{"compound": "acetic acid adsorbed on hydroxylated monoclinic ZrO2(-111), with 4.5 bridging OH per nm²", "system": "adsorbed without dissociation, 0.75/nm²", "method": "r2SCAN+rVV10", "remark": "not checked against measurements; at best metastable, as a reacted form is lower in r2SCAN+rVV10; a bond of the surface opens", "E_ads (negative for stable adsorption) [eV]": -1.54}